Computed values

the reaction CH2CH(O)CCH* + O* → CHCCH(CH)O* + OH* on Rh(100)
functional: RPBE//rev-vdW-DF2
ETS − EIS, with the reactants adsorbed separately as the initial state: 1.12 eV